Calculated properties

## wurtzite aluminum nitride, defect pair of a missing Al atom and a Ge-on-Al substitution, charge +1, spin 3/2, about Cs symmetry, nucleus: N with 1 Ge at 1.81 Å and 2 Al at 1.85 Å, 3.41 Å from the atom with the most spin
DD-PBE0 on HSE06 geometries results
isotropic hyperfine parameter A_iso of ¹⁴N: 6.12 MHz
nitrogen-14 anisotropic hyperfine parameter (A∥ − a)/2: 2.59 MHz
¹⁴N NQCC: 1.94 MHz
spin density integrated over the atom's Voronoi cell: 0.157 electrons

## hexagonal gallium nitride, defect pair of a missing Ga atom and a Be-on-Ga substitution, charge -1, spin 3/2, about C1 symmetry, nucleus: N with 3 Ga at 1.92 to 1.93 Å, 3.62 Å from the atom with the most spin, mean of 2 alike
r²SCAN on HSE06 geometries results
remark: in a test radical the isotropic part was over 25% off the all-electron value
isotropic hyperfine parameter A_iso of ¹⁴N: 19.2 MHz
nitrogen-14 anisotropic hyperfine parameter (A∥ − a)/2: 11.8 MHz